According to r2SCAN+rVV10, the band of the bend of OH bonded to Si (mixed with the Si-O stretch of OH bonded to Si; the 3rd highest in wavenumber of 3 such; 2 modes per cell) at the reacting site before the step Sn-O-H* + HfCl4 → Sn-O-HfCl3* + HCl (earlier: SnCl4 binds at O-H and loses Cl as HCl, then H2O replaces the grafted group's Cl with OH, releasing HCl (three times)) on α-cristobalite SiO2(101) slab bearing 4.9 single silanols (≡Si-OH) per square nanometer of surface (simulation cell of 1.6 nm²) has a relative contribution of the named vibration to the band of 58 %.